DFT results

r²SCAN+U predicts that the lutetium tungsten oxide LuWO4 (P2/c) has a density ρ of 9.93 g/cc and a decomposition energy ΔE_d (compound minus competing phases) of 9 meV/atom.
r2SCAN meta-GGA predicts that Li2SrSiO4 (I-42m) has a density ρ of 3.61 g/cc, a decomposition energy ΔE_d (compound minus competing phases) of 9 meV/atom and a cohesive energy of 5.50 eV per atom.